Within r²SCAN+rVV10, BiSb2Te3 [P-3m1] is found to have a shear modulus of 21 GPa and a Young's modulus of 52 GPa.
CuBe2GaSe4 [I-42m] was studied in r²SCAN+rVV10, where its shear modulus equals 42 GPa and its Young's modulus equals 107 GPa.
Within r²SCAN, Bi3Sb [R3m] is found to have a shear modulus of 15 GPa and a Young's modulus of 38 GPa.
Within r²SCAN+U, Sr2Fe2O5 [Fmmm] is found to have a shear modulus of 54 GPa and a Young's modulus of 142 GPa.
ScNi4Au [F-43m] was studied in r²SCAN, where its shear modulus equals 85 GPa and its Young's modulus equals 219 GPa.
Within r²SCAN, SrPtGe2 [Immm] is found to have a shear modulus of 48 GPa and a Young's modulus of 122 GPa.
Within r²SCAN, Zr5OsIr2 [Amm2] is found to have a shear modulus of 48 GPa and a Young's modulus of 131 GPa.
Zr4CoCu [I422] was studied in r²SCAN, where its shear modulus equals 21 GPa and its Young's modulus equals 60 GPa.
InGe2Bi [I-42d] was studied in r²SCAN+rVV10, where its shear modulus equals 23 GPa and its Young's modulus equals 60 GPa.
Within r²SCAN+rVV10, Cd3BeTe4 [P-43m] is found to have a shear modulus of 18 GPa and a Young's modulus of 47 GPa.
CaB4 (calcium tetraboride) [P4/mbm] was studied in r²SCAN+rVV10, where its shear modulus equals 123 GPa and its Young's modulus equals 290 GPa.
TaBe [Cmcm] was studied in PBEsol, where its shear modulus equals 98 GPa and its Young's modulus equals 252 GPa.